crystal  symmetry  functional  remark  E_form [eV per atom]
Co3AgCu3  Imm2, orthorhombic  PET-OMat-S (machine-learned potential)  -  0.18
Ir7Ga  Fm-3m, cubic  HSE  doubtful: it includes the strain energy of another functional's geometry  -0.13
CdInSbS  R3m  r²SCAN  -  -0.47
ScRuZn5  P4/mmm, tetragonal  LAK  doubtful: it includes the strain energy of another functional's geometry  -0.13
SrPtSb  P63/mmc  HSE  -  -1.07
MgPd2  Pnma, orthorhombic  HSE  -  -0.76
Mo4AuGeC2  P-6m2, hexagonal  rMS-RPBEl  -  -0.02
Ti2WGe2  P4/mbm  HSE  -  -0.54
Rb3CrS4  I-43m  r²SCAN  doubtful: it includes the strain energy of another functional's geometry  -1.12
WRh3  P63/mmc, hexagonal  WC  doubtful: it includes the strain energy of another functional's geometry  -0.30
Mg3TaS4  Cmmm, orthorhombic  MACE-MPA-0 (machine-learned potential)  -  -1.02
Li2SrNb2O7  I4/mmm  GGA-PBEsol  -  -2.79
ZrHfSnTe6  P3m1, trigonal  rev-vdW-DF2  -  -0.59
Ga2AlAs2P  Imm2, orthorhombic  PET-MAD-S 1.6 (machine-learned potential)  -  -0.53
CdHgZn2Te4  Pm, monoclinic  GGA-PBEsol  -  -0.30
MnGa2PO8  Cmmm, orthorhombic  TM  doubtful: it includes the strain energy of another functional's geometry  -1.78
MoTiGaC  P-3m1, trigonal  GGA-PBEsol  -  -0.54
Fe7Pt  I4/mmm, tetragonal  LDA  -  0.02
AuSbTe  C2/c, monoclinic  HSE  -  -0.14
Ti4CoSe8  C2/m  GGA-PBEsol  -  -1.07
Zn4HgSeTe4  I4mm, tetragonal  LDA  -  -0.18
MgRh5P  P4/mmm, tetragonal  optB86b-vdW  doubtful: it includes the strain energy of another functional's geometry  -0.34
Rh7Al  Fm-3m, cubic  PET-OMat-S (machine-learned potential)  -  -0.27
CrCo4  I4/m, tetragonal  GGA-PBEsol  doubtful  0.05